Calculated properties

When xenotime YPO4 in No. 141 is calculated with PBE, the frequency of the lowest Γ-point optical mode (negative values denote imaginary frequencies) is 123.5 cm⁻¹, the average high-frequency dielectric constant is 3.288, the mean long-wavelength refractive index is 1.813 and the optical anisotropy Δn (n_e − n_o) is 0.118. Measurements on it find a refractive index of 1.72 and a size of the birefringence of 0.096 (xenotime).

When IrNi in No. 65 is calculated with SevenNet-l3i5 (machine-learned potential), the frequency of the lowest Γ-point optical mode (negative values denote imaginary frequencies) is -89.34 cm⁻¹.